Task: estimate the r²SCAN result for Sr2MgRh4Sn3 (space group P-4m2).
Answer: mean Bader atomic volume of strontium 18.9 Å³, mean Bader atomic volume of magnesium 6.8 Å³, mean Bader atomic volume of rhodium 26.0 Å³ and mean Bader atomic volume of tin 23.2 Å³

Task: estimate the r²SCAN result for orthorhombic Y2Cu3Al (space group #69).
Answer: mean Bader atomic volume of yttrium 16.0 Å³, mean Bader atomic volume of copper 21.9 Å³ and mean Bader atomic volume of aluminum 17.5 Å³

Task: estimate the r²SCAN result for triclinic Na4WO2N2 (space group #2).
Answer: mean Bader atomic volume of sodium 9.2 Å³, mean Bader atomic volume of tungsten 13.2 Å³, mean Bader atomic volume of oxygen 19.9 Å³ and mean Bader atomic volume of nitrogen 22.5 Å³

Q: What does r2SCAN+rVV10 give for triclinic C12H12O3 (space group #2)?
A: The mean Bader atomic volume of carbon is 9.5 Å³, the mean Bader atomic volume of hydrogen is 6.1 Å³ and the mean Bader atomic volume of oxygen is 15.3 Å³.

Task: estimate the r²SCAN result for orthorhombic YAu3In (space group #59).
Answer: mean Bader atomic volume of yttrium 15.4 Å³, mean Bader atomic volume of gold 23.4 Å³ and mean Bader atomic volume of indium 19.8 Å³

Q: What does r²SCAN give for rhombohedral CaCu3Se3 (space group #148)?
A: The mean Bader atomic volume of calcium is 13.5 Å³, the mean Bader atomic volume of copper is 13.9 Å³ and the mean Bader atomic volume of selenium is 28.8 Å³.

Q: What does r2SCAN+rVV10 give for C11H11ClN5O7Re (space group P-1)?
A: The mean Bader atomic volume of rhenium is 13.5 Å³, the mean Bader atomic volume of carbon is 10.8 Å³, the mean Bader atomic volume of oxygen is 18.1 Å³, the mean Bader atomic volume of nitrogen is 12.9 Å³, the mean Bader atomic volume of hydrogen is 5.4 Å³ and the mean Bader atomic volume of chlorine is 5.4 Å³.

Task: estimate the r2SCAN+rVV10 result for orthorhombic C22H26O6S (space group #38).
Answer: mean Bader atomic volume of carbon 10.8 Å³, mean Bader atomic volume of hydrogen 5.8 Å³, mean Bader atomic volume of oxygen 18.0 Å³ and mean Bader atomic volume of sulfur 7.0 Å³

Q: What does r²SCAN give for tetragonal NbWIr6 (space group #123)?
A: The mean Bader atomic volume of niobium is 11.1 Å³, the mean Bader atomic volume of tungsten is 12.0 Å³ and the mean Bader atomic volume of iridium is 15.7 Å³.

Q: What does r²SCAN give for HfNiB4 (space group Pbam)?
A: The mean Bader atomic volume of hafnium is 11.3 Å³, the mean Bader atomic volume of nickel is 9.2 Å³ and the mean Bader atomic volume of boron is 7.9 Å³.

Q: What does r²SCAN give for tetragonal CaScP (space group #139)?
A: The mean Bader atomic volume of calcium is 15.0 Å³, the mean Bader atomic volume of scandium is 16.4 Å³ and the mean Bader atomic volume of phosphorus is 35.7 Å³.

Q: What does r2SCAN+rVV10 give for Cs4SrGe3Se9 (space group R3)?
A: The mean Bader atomic volume of cesium is 38.0 Å³, the mean Bader atomic volume of strontium is 19.9 Å³, the mean Bader atomic volume of germanium is 15.9 Å³ and the mean Bader atomic volume of selenium is 37.5 Å³.